Simulation summary

Compound & Symmetry & Theory & Result \\
\hline
La5In2Bi & I4/mcm & r²SCAN & Fermi-level DOS including spin-orbit effects 0.89 per eV per atom \\
cubic AlIrCoTi & F$\bar{4}$3m, cubic & r²SCAN & Fermi-level DOS including spin-orbit effects 0.28 per eV per atom; cohesion energy calculated with SO coupling 5.71 eV atom⁻¹ \\
cubic AuCu$_{4}$Th & F$\bar{4}$3m, cubic & r²SCAN & Fermi-level DOS including spin-orbit effects 0.51 per eV per atom \\
orthorhombic Sn$_{2}$PtMg$_{8}$ & Immm, orthorhombic & r²SCAN & Fermi-level DOS including spin-orbit effects 0.27 per eV per atom \\
tetragonal Ir$_{12}$NiMn$_{3}$ & P4/mmm, tetragonal & r²SCAN & Fermi-level DOS including spin-orbit effects 0.89 per eV per atom; cohesion energy calculated with SO coupling 5.85 eV atom⁻¹ \\
tetragonal Sn$_{4}$Pt$_{3}$IrLa$_{2}$ & P$\bar{4}$m2, tetragonal & r²SCAN & Fermi-level DOS including spin-orbit effects 0.55 per eV per atom \\
tetragonal Al$_{2}$AuCu$_{3}$ & I4$_{1}$/amd, tetragonal & r²SCAN & Fermi-level DOS including spin-orbit effects 0.19 per eV per atom \\
monoclinic Sn$_{2}$PdY$_{2}$ & C2/m, monoclinic & r²SCAN & Fermi-level DOS including spin-orbit effects 0.54 per eV per atom \\
tetragonal Al$_{3}$Pt$_{4}$PdY$_{2}$ & P$\bar{4}$m2, tetragonal & r²SCAN & Fermi-level DOS including spin-orbit effects 0.39 per eV per atom \\
tetragonal OsCuBa$_{2}$O$_{6}$ & I4/mmm, tetragonal & r2SCAN+U & Fermi-level DOS including spin-orbit effects 0.51 per eV per atom \\
orthorhombic Ir$_{5}$Nb & Cmmm, orthorhombic & r²SCAN & Fermi-level DOS including spin-orbit effects 0.55 per eV per atom; cohesion energy calculated with SO coupling 6.80 eV atom⁻¹ \\
rhombohedral Mo$_{2}$W$_{2}$V & R$\bar{3}$m, rhombohedral & r²SCAN & Fermi-level DOS including spin-orbit effects 0.44 per eV per atom \\
orthorhombic Rh$_{2}$NiTe$_{2}$ & Ibam, orthorhombic & r²SCAN & Fermi-level DOS including spin-orbit effects 0.35 per eV per atom \\
SrAu5Sn2 & Immm & r²SCAN & Fermi-level DOS including spin-orbit effects 0.35 per eV per atom \\
W3GaAl3Ge2 & C2 & r²SCAN & Fermi-level DOS including spin-orbit effects 0.28 per eV per atom \\
HfZr4TiSi4 & P4/m & r²SCAN & Fermi-level DOS including spin-orbit effects 0.57 per eV per atom; cohesion energy calculated with SO coupling 6.06 eV atom⁻¹ \\
Al2SbO6 & P42/mnm & r²SCAN & Fermi-level DOS including spin-orbit effects 0.41 per eV per atom \\
TaNb2B2 & P4/mbm & r²SCAN & Fermi-level DOS including spin-orbit effects 0.26 per eV per atom; cohesion energy calculated with SO coupling 7.25 eV atom⁻¹ \\
monoclinic In$_{3}$AuCa & P2$_{1}$/m, monoclinic & r²SCAN & Fermi-level DOS including spin-orbit effects 0.33 per eV per atom \\
Ba6RhTe2I3 & C2/m & r2SCAN+rVV10 & Fermi-level DOS including spin-orbit effects 0.66 per eV per atom \\
monoclinic InPt$_{2}$Si$_{2}$ & C2/m, monoclinic & r²SCAN & Fermi-level DOS including spin-orbit effects 0.23 per eV per atom \\
Ba2Au6AlBi & R-3m & r²SCAN & Fermi-level DOS including spin-orbit effects 0.37 per eV per atom \\
trigonal PtRh$_{2}$ & P$\bar{3}$m1, trigonal & r²SCAN & Fermi-level DOS including spin-orbit effects 1.44 per eV per atom; cohesion energy calculated with SO coupling 5.23 eV atom⁻¹ \\
Ba2Pt6BAs & R-3m & r²SCAN & Fermi-level DOS including spin-orbit effects 0.41 per eV per atom \\
monoclinic Sn$_{8}$Mg$_{8}$La$_{5}$ & C2/m, monoclinic & r²SCAN & Fermi-level DOS including spin-orbit effects 0.32 per eV per atom \\
orthorhombic AuCa & Cmcm, orthorhombic & r²SCAN & Fermi-level DOS including spin-orbit effects 0.69 per eV per atom \\
HfPt6Zn & P4/mmm & r²SCAN & Fermi-level DOS including spin-orbit effects 0.69 per eV per atom; cohesion energy calculated with SO coupling 5.57 eV atom⁻¹ \\
monoclinic Au$_{4}$Ba$_{3}$Sb$_{2}$ & C2/m, monoclinic & r2SCAN+rVV10 & Fermi-level DOS including spin-orbit effects 0.26 per eV per atom \\
Ba2Ag3AuSn4 & P-4m2 & r²SCAN & Fermi-level DOS including spin-orbit effects 0.45 per eV per atom \\
orthorhombic PtRu$_{2}$Ni & Pmma, orthorhombic & r²SCAN & Fermi-level DOS including spin-orbit effects 0.95 per eV per atom; cohesion energy calculated with SO coupling 5.46 eV atom⁻¹ \\
monoclinic Ta$_{3}$Zr$_{2}$Si$_{4}$ & P2$_{1}$/c, monoclinic & r²SCAN & Fermi-level DOS including spin-orbit effects 0.31 per eV per atom; cohesion energy calculated with SO coupling 6.68 eV atom⁻¹ \\
tetragonal Cu$_{2}$UGe$_{2}$ & I4/mmm, tetragonal & r²SCAN & Fermi-level DOS including spin-orbit effects 0.42 per eV per atom \\